{"formula": "monoclinic ordered Sn₀.₁₂₅Ge₀.₁₂₅Si₀.₇₅", "sg": "Pm", "case": "ε_[010] = -0.75%, uniaxial", "xc": "HSE06 hybrid DFT", "remark": "doubtful: the step to a band edge, which was taken from another method's bands, may not hold here", "theoretical band gap [eV]": 0.74}
{"formula": "tetragonal HfO₇Sr₃Ti", "sg": "I4mm", "case": "biaxially strained by -1.2% in the (001) plane", "xc": "DFT (PBEsol)", "theoretical band gap [eV]": 1.93}